Computed values

compound; space group; case; theory; remark; result
Lu2Zr2S7; Fd-3m; on the lattice of La2Zr2S7; DFT-r2SCAN; -; "mean distance to the nearest neighbour 2.648 Å; mean distance from the Lu site to its 8 nearest neighbours 3.020 Å"
Ti5Rh; C2/m, #12; +3.38% shear strain between [001] and [010]; DFT-r2SCAN; -; "mean distance to the nearest neighbour 2.643 Å; shortest distance from Rh to its first shell of neighbours 2.574 Å; longest distance from Rh to its first shell of neighbours 3.338 Å"
SnO; Pmn21, #31; +5.4% shear strain between [001] and [010]; r2SCAN+D3(BJ); -; "mean distance to the nearest neighbour 2.121 Å; shortest distance from Sn to its first shell of neighbours 2.120 Å; longest distance from Sn to its first shell of neighbours 2.136 Å"
TiNbMoCu; Pmmm; +1.5% biaxial strain in the (001) plane, other dimensions held; DFT-r2SCAN; -; "mean distance to the nearest neighbour 2.735 Å; shortest distance from Ti to its first shell of neighbours 2.705 Å; longest distance from Ti to its first shell of neighbours 3.282 Å"
V3Ta5; P4/mmm, #123; +2% biaxial strain in the (001) plane, other dimensions held; DFT-r2SCAN; -; "mean distance to the nearest neighbour 2.771 Å; shortest distance from V to its first shell of neighbours 2.763 Å; longest distance from V to its first shell of neighbours 2.787 Å"
SrMg2Ag4; I4/mmm, #139; +3% uniaxial strain along [110], other dimensions held; DFT-r2SCAN; -; "mean distance to the nearest neighbour 2.880 Å; shortest distance from Ag to its first shell of neighbours 2.826 Å; longest distance from Ag to its first shell of neighbours 3.503 Å"
RbLiSe; P4/nmm, #129; +2.4% uniaxial strain along [100], other dimensions held; DFT-PBEsol; -; "mean distance to the nearest neighbour 2.892 Å; shortest distance from Rb to its first shell of neighbours 3.393 Å; longest distance from Rb to its first shell of neighbours 4.069 Å"
LiGaTe2; I4/mcm, #140; on the lattice of InGaTe2; DFT-r2SCAN; -; "mean distance to the nearest neighbour 2.845 Å; mean distance from the Li site to its 10 nearest neighbours 3.553 Å"
TiVAs; P-62m, #189; on the lattice of TiCrAs; DFT-r2SCAN; -; "mean distance to the nearest neighbour 2.479 Å; mean distance from the V site to its 12 nearest neighbours 2.723 Å"
Zn3Ge; Pmmn, #59; on the lattice of Cu3Ge; DFT-r2SCAN; -; "mean distance to the nearest neighbour 2.538 Å; mean distance from the Zn site to its 12 nearest neighbours 2.595 Å"
TlSe-type In0.5Ga0.5Te; I4/mcm, #140; -3% biaxial strain in the (100) plane, other dimensions held; DFT-r2SCAN; -; "mean distance to the nearest neighbour 2.800 Å; shortest distance from Te to its first shell of neighbours 2.636 Å; longest distance from Te to its first shell of neighbours 2.636 Å"
InSb; P-6m2; -; DFT-r2SCAN; doubtful: the k-mesh, or the interpolation on it, may be too coarse; "mean distance to the nearest neighbour 3.365 Å; lattice constant a 3.372 Å; lattice constant c 5.489 Å"
LaAg4Al2; I4/mmm, #139; on the lattice of LaPd4Al2; DFT-r2SCAN; -; "mean distance to the nearest neighbour 2.696 Å; mean distance from the Ag site to its 9 nearest neighbours 2.779 Å"
InAlTeSe2; Cm; on the lattice of InAlTeS2; rVV10; -; "mean distance to the nearest neighbour 2.502 Å; mean distance from the Se site to its first shell of neighbours 2.403 Å"
ordered Zr0.5Ti0.5Ir3; Fm-3m, #225; +1.6% uniaxial strain along [001], other dimensions held; DFT-r2SCAN; -; "mean distance to the nearest neighbour 2.765 Å; shortest distance from Ir to its first shell of neighbours 2.765 Å; longest distance from Ir to its first shell of neighbours 2.787 Å"
AuZnI3; C2/m; on the lattice of InZnI3; r2SCAN+rVV10; -; "mean distance to the nearest neighbour 2.571 Å; mean distance from the Au site to its 3 nearest neighbours 2.704 Å"
AuZn2Sn; P4/mmm, #123; on the lattice of AuZn2Ag; DFT-PBEsol; -; "mean distance to the nearest neighbour 2.659 Å; mean distance from the Sn site to its 8 nearest neighbours 2.813 Å"
TiNbMo14; Cmmm, #65; +3% uniaxial strain along [001], other dimensions held; DFT-r2SCAN; -; "mean distance to the nearest neighbour 2.736 Å; shortest distance from Ti to its first shell of neighbours 2.742 Å; longest distance from Ti to its first shell of neighbours 2.830 Å"
HfCrRuAl; F-43m, #216; spins up-up-down-down; DFT-PBEsol; -; mean distance to the nearest neighbour 2.696 Å
Ni5Cu3In4; P3m1; on the lattice of Ni5Ag3In4; DFT-r2SCAN; -; "mean distance to the nearest neighbour 2.651 Å; mean distance from the Cu site to its 14 nearest neighbours 2.897 Å"
IrRu5; Cmmm, #65; -3% biaxial strain in the (001) plane, other dimensions held; DFT-r2SCAN; -; "mean distance to the nearest neighbour 2.598 Å; shortest distance from Ru to its first shell of neighbours 2.587 Å; longest distance from Ru to its first shell of neighbours 2.655 Å"
La2RhIn8; P4/mmm, #123; +2.25% shear strain between [001] and [110]; DFT-r2SCAN; -; "mean distance to the nearest neighbour 3.066 Å; shortest distance from Rh to its first shell of neighbours 2.763 Å; longest distance from Rh to its first shell of neighbours 2.796 Å"
CsKTeF6; P312; +2.4% shear strain between [0001] and [11-20]; DFT-HSE06; -; "mean distance to the nearest neighbour 2.245 Å; shortest distance from K to its first shell of neighbours 2.663 Å; longest distance from K to its first shell of neighbours 2.679 Å"
A15 Nb3In; -; +1.5% uniaxial strain along [110], other dimensions held; DFT-r2SCAN; -; "mean distance to the nearest neighbour 2.735 Å; shortest distance from In to its first shell of neighbours 2.971 Å; longest distance from In to its first shell of neighbours 3.000 Å"